r2SCAN run on Ru (ruthenium metal) (P6₃/mmc, no. 194), substitutional-interstitial Mn-H pair (Mn on the Ru site), 96-site supercell, 3.30 Å apart, sharing 3 host neighbours, H beside 6 Ru finished: shortest H-Ru interatomic distance = 1.92 Å